According to transition-state theory on HSE06-D3(BJ)//r²SCAN+rVV10, trimethylaluminium adsorbed on a full inhibitor layer of (dimethylamino)trimethylsilane (bound by SiMe3(NMe2) + H* → SiC3H9* + C2H7N; 2.8 per nm²) on amorphous SiO$_2$ with 4.1 OH/nm² (slab cell with a surface area of 1.45 nm²) (remark: not checked against measurements; one patch of a glass that a learned potential made; the slab has a lower form; with estimated vibrations) has an Arrhenius E$_a$ for molecular desorption at 250 °C of 0.50 eV, a log10 of the rate coefficient for molecular desorption in s⁻¹ at 150 °C of 9.9, a log10 of the rate coefficient for molecular desorption in s⁻¹ at 250 °C of 11.1 and a log10 of the rate coefficient for molecular desorption in s⁻¹ at 350 °C of 11.8.